Crystal  Symmetry  Case  Theory  Remark  Result
MgZnBi  -  neutral Mg-on-Bi antisite in a sheet, 24-atom cell  TASK  doubtful  WF 3.62 eV
AgCu2SnSe4  I-42m  neutral tin on the selenium site, 32-atom cell  DFT (PBEsol)  -  electronic density of states near the Fermi level (within about 0.4 eV) 0.361 states/eV per atom
Sc3Pt7Si4  P-1  hafnium replacing scandium (16-fold site), 1 in 6  DFT (PBEsol)  -  substitution energy E_sub 0.84 eV
CoCu3  C2/m  (010) surface, 4.9 Å film  DFT (PBEsol)  -  surface energy γ 2.15 J/m^2